DFT results

Compound  Symmetry  Theory  Result
Ba₂NF  I4₁/amd  DFT-r2SCAN  number of electrons in occupied 5p states per Ba atom 5.9; centroid of the occupied Ba 5p PDOS (E_VBM = 0) -13.19 eV; number of electrons in occupied 2p states per N atom 4.7; centroid of the occupied N 2p PDOS (E_VBM = 0) -0.98 eV; number of electrons in occupied 2p states per F atom 5.7; centroid of the occupied F 2p PDOS (E_VBM = 0) -6.40 eV
Ti₆TaRh₅  Immm  DFT-r2SCAN  wavelength of the dip in R(λ) 420 nm; reflectance at the dip 47 %